{"compound": "the reaction MoO2I2* + BH2* → MoO2I* + BH2I* on Mo(321)", "method": "rev-vdW-DF2", "remark": "this method puts whole depositions too far uphill", "reaction energy with each species adsorbed separately [eV]": 1.18}
{"compound": "*CH2C(CH)CH2 + *O → *CH2C(C)CH2 + *OH on Ru(10-11)", "method": "optB88-vdW//rev-vdW-DF2", "remark": "not checked against measurements", "reaction energy with each species adsorbed separately [eV]": 0.09}
{"compound": "the reaction Ti(N(CH3)2)2(NH)Cl* → Ti(N(CH3)2)2NCl* + H* on N/Ti-terminated TiN(100)", "method": "rev-vdW-DF2", "remark": "this method puts whole depositions too far uphill", "reaction energy with each species adsorbed separately [eV]": 0.90}
{"compound": "*CF3CHO → *CF3CO + *H over Ir(111)", "method": "optB88-vdW//rev-vdW-DF2", "remark": "not checked against measurements", "reaction energy with each species adsorbed separately [eV]": -0.51}